DFT results

Cd7 Co1 Hg24 Se32 (#8)
functional: r2SCAN+rVV10
remark: the magnetic order is undecided
magnetic moment: 0.05 μB per atom

Cd2 Hg1 Se1 Te2 (#119)
functional: r2SCAN+rVV10
magnetic moment: 0.00 μB per atom

Ba1 Cu1 N1 (#15)
functional: r²SCAN
magnetic moment: 0.00 μB per atom

Mo1 O2 V1 (#7)
functional: r2SCAN+U+rVV10
magnetic moment: 0.00 μB per atom

Co16Ru47Zn (Cm)
functional: r²SCAN
remark: the magnetic order is undecided
magnetic moment: 0.01 μB per atom

Zr₃AlC₂ MAX phase
functional: r²SCAN
magnetic moment: 0.00 μB per atom

YCu9Ga2 (I41/amd)
functional: r²SCAN
magnetic moment: 0.00 μB per atom

Pt5AgSi (P4/mmm)
functional: GGA-PBEsol
magnetic moment: 0.00 μB per atom

Heusler Mn2VAl (Fm-3m)
functional: GGA-PBEsol
magnetic moment: 0.49 μB per atom
lab value: saturation moment per atom = 0.455 μB (L2_1)

Bi1 Mo1 O4 (#63)
functional: r2SCAN+rVV10
magnetic moment: 0.00 μB per atom

Ba2Zn4Sn3Si (P4mm)
functional: r²SCAN
magnetic moment: 0.00 μB per atom

Ag1 Pd4 (#166)
functional: r²SCAN
remark: the magnetic order is undecided
magnetic moment: 0.25 μB per atom